copper germanium sulfide (Cu2GeS3) (space group Fdd2), (010) surface, t_film = 16.7 Å by PET-OMAD-S (machine-learned potential) -> surface energy γ 0.42 J/m²
SrGa2Al (space group Pnma), (001) surface, 11.4 Å film by r2SCAN -> surface energy γ 0.86 J/m²
FePt3Ga (100) surface (space group C2/c), t_film = 4.4 Å by PET-OMat-S (machine-learned potential) -> surface energy γ 1.28 J/m²
BaAg2GeS4 (100) surface (space group I222), t_film = 10.0 Å by r2SCAN (remark: doubtful: a label or description may not fit the structure that was computed) -> surface energy γ 0.39 J/m²
Zr2Pt2GaBi (110) surface (space group I-42d), t_film = 11.2 Å by PBEsol -> surface energy γ 1.72 J/m²
LiCu2Si (110) surface (space group Fm-3m), t_film = 8.0 Å by HSE06 (remark: doubtful: it includes the strain energy of another functional's geometry) -> surface energy γ 1.11 J/m²
KLi2As (010) surface (space group Pmmn), t_film = 9.9 Å by PET-MAD-S 1.6 (machine-learned potential) -> surface energy γ 0.46 J/m²
SrMg2Rh (11-20) surface (space group R3m), t_film = 9.2 Å by HSE06 (remark: doubtful: it includes the strain energy of another functional's geometry) -> surface energy γ 0.73 J/m²
Mg2ZnN2 (space group C2/m), (100) surface, 18.5 Å film by r²SCAN+D3(BJ)-ATM -> surface energy γ 1.48 J/m²
Y3Ag2In (110) surface (space group P4/mmm), t_film = 7.6 Å by r²SCAN+SOC (remark: doubtful: it includes the strain energy of another functional's geometry) -> surface energy γ 1.07 J/m²
rubidium iron molybdate (RbFeMo2O8) (space group P-3), (10-10) surface, t_film = 4.9 Å by PBEsol+SOC (remark: not the ground state) -> surface energy γ 0.33 J/m²
BaPd2Al5 (010) surface (space group Immm), t_film = 7.3 Å by PBEsol -> surface energy γ 1.25 J/m²